First-principles data

HSE predicts that TaMg₂La₂Sr₂SbO₁₂ in P2₁, No. 4 has a maximum IR mode intensity calculated with HSE06 of 1136 km/mol per formula unit, a total IR intensity per unit volume (HSE06) of 64.20 km/mol per Å³, a strongest IR line intensity normalized to the sum of all IR intensities, calculated with HSE06 of 7 % and a highest zone-centre vibrational wavenumber from HSE06, excluding the LO shift of 800 cm⁻¹.
HSE predicts that MgCs₂Br₂Cl₂ in I4/mmm, No. 139 has a maximum IR mode intensity calculated with HSE06 of 338 km/mol per formula unit, a total IR intensity per unit volume (HSE06) of 4.34 km/mol per Å³, a strongest IR line intensity normalized to the sum of all IR intensities, calculated with HSE06 of 31 % and a highest zone-centre vibrational wavenumber from HSE06, excluding the LO shift of 283 cm⁻¹.
HSE gives NaMg₆AlGe₃O₁₄HF in P-1, No. 2 a maximum IR mode intensity calculated with HSE06 of 1447 km/mol per formula unit, a total IR intensity per unit volume (HSE06) of 45.99 km/mol per Å³, a strongest IR line intensity normalized to the sum of all IR intensities, calculated with HSE06 of 10 % and a highest zone-centre vibrational wavenumber from HSE06, excluding the LO shift of 3880 cm⁻¹.